Task: estimate the MS0 result for the (11-20) surface of HgGeSe (space group P3m1) (7.9 Å film).
Answer: theoretical E$_{g}$ 0.85 eV

In experiments on bulk VC0.5 (alloy, orthorhombic, Pbcn), the band gap is 0 eV (a metal, no gap).
Q: What does HSE give for the (001) face of alpha-CV$_{2}$ (d$_{slab}$ = 5.0 Å)?
A: The theoretical E$_{g}$ is 0.00 eV.

Task: estimate the PBEsol+DMFT result for the (100) surface of SrNiGeN (space group P4/nmm) (7.5 Å film).
Answer: theoretical E$_{g}$ 0.00 eV

Q: What does BEEF-vdW give for the (010) face of monoclinic La$_{3}$In$_{2}$Ga$_{2}$ (space group C2/m) (d$_{slab}$ = 8.3 Å)?
A: The theoretical E$_{g}$ is 0.00 eV.